Computed values

monoclinic LiPSe2 in Cm / MACE-MPA-0+D3(BJ) (machine-learned potential) / lowest q = 0 optical phonon frequency ν_opt (minus sign if imaginary): 53.28 cm^-1
L10 TiGa in P4/mmm, ε_biax = +2.4% in the (001) plane / PET-MAD-S 1.6 (machine-learned potential) / lowest q = 0 optical phonon frequency ν_opt (minus sign if imaginary): 196.6 cm^-1
rhombohedral Bi2S3 (bismuth sulphide) in R-3m / PBE+D3(BJ) / lowest q = 0 optical phonon frequency ν_opt (minus sign if imaginary): 43.21 cm^-1
trigonal AgInAsCl in P3m1, +2% biaxial (0001) strain at constant perpendicular cell length / PBEsol / lowest q = 0 optical phonon frequency ν_opt (minus sign if imaginary): 22.35 cm^-1
wurtzite MgO in P63mc / SevenNet-l3i5 (machine-learned potential) / lowest q = 0 optical phonon frequency ν_opt (minus sign if imaginary): 184.1 cm^-1
tetragonal Li2CaGeO4 (lithium calcium germanate) in I-42m / PBEsol / lowest q = 0 optical phonon frequency ν_opt (minus sign if imaginary): 182.7 cm^-1 / one-third of the trace of the high-frequency dielectric tensor: 3.377
tetragonal KGaF4 (potassium tetrafluorogallate) in I-4m2 / PET-MAD-S 1.6 (machine-learned potential) / lowest q = 0 optical phonon frequency ν_opt (minus sign if imaginary): -37.40 cm^-1
rhombohedral BiTaC2 in R3m / PBE+D3(BJ) / lowest q = 0 optical phonon frequency ν_opt (minus sign if imaginary): 60.66 cm^-1
InTe in P-6m2, +0.75% biaxial strain in the (0001) plane / PET-OMat-S+D3(BJ) (machine-learned potential) / lowest q = 0 optical phonon frequency ν_opt (minus sign if imaginary): 18.94 cm^-1
rhombohedral AgCu3O2 in R-3m / PBEsol / lowest q = 0 optical phonon frequency ν_opt (minus sign if imaginary): 80.69 cm^-1
hexagonal TaLiS2 in P6_3/mmc / PBE / lowest q = 0 optical phonon frequency ν_opt (minus sign if imaginary): -160.6 cm^-1
rhombohedral ZnGeN2 (zinc germanium dinitride) in R3m, ε_biax = +1.6% in the (0001) plane / PET-OMAD-S (machine-learned potential) / lowest q = 0 optical phonon frequency ν_opt (minus sign if imaginary): 119.7 cm^-1
SiGe in P3m1, at 4 GPa / PBE / lowest q = 0 optical phonon frequency ν_opt (minus sign if imaginary): 52.55 cm^-1
cubic NaKGeF6 in F-43m / PBEsol / lowest q = 0 optical phonon frequency ν_opt (minus sign if imaginary): 31.38 cm^-1
tetragonal TiCo2PdSi8 in P4/mmm / MACE-MPA-0 (machine-learned potential) / lowest q = 0 optical phonon frequency ν_opt (minus sign if imaginary): 88.35 cm^-1
orthorhombic ordered Ga0.25Al0.75As in Amm2, +2.4% biaxial (100) strain at constant perpendicular cell length / PET-MAD-S 1.6 (machine-learned potential) / lowest q = 0 optical phonon frequency ν_opt (minus sign if imaginary): 70.90 cm^-1
rhombohedral InLuO3 in R32 / PBE / lowest q = 0 optical phonon frequency ν_opt (minus sign if imaginary): 114.5 cm^-1
trigonal Sn4Si3C in P3m1 / PET-MAD-S 1.6 (machine-learned potential) / lowest q = 0 optical phonon frequency ν_opt (minus sign if imaginary): 35.30 cm^-1
hexagonal ZnS (zinc monosulfide) in P6_3mc, in the ZnSe lattice / PET-MAD-S 1.6+D3(BJ) (machine-learned potential) / lowest q = 0 optical phonon frequency ν_opt (minus sign if imaginary): 76.52 cm^-1
monoclinic Pb2Hg2Se3Te in Pm / MACE-MPA-0 (machine-learned potential) / lowest q = 0 optical phonon frequency ν_opt (minus sign if imaginary): 16.31 cm^-1
tetragonal CsTi2CP in P4mm / PBEsol / lowest q = 0 optical phonon frequency ν_opt (minus sign if imaginary): 55.14 cm^-1
tetragonal HfZrGe2O8 in P-4m2 / SevenNet-0 (machine-learned potential) / lowest q = 0 optical phonon frequency ν_opt (minus sign if imaginary): -140.2 cm^-1
MoS2 (moly disulfide), 2D sheet / SevenNet-0+D3(BJ) (machine-learned potential) / lowest q = 0 optical phonon frequency ν_opt (minus sign if imaginary): 224.1 cm^-1
cubic HfNiGe in F-43m, ε_biax = -1% in the (001) plane / MACE-MPA-0+D3(BJ) (machine-learned potential) / lowest q = 0 optical phonon frequency ν_opt (minus sign if imaginary): 186.2 cm^-1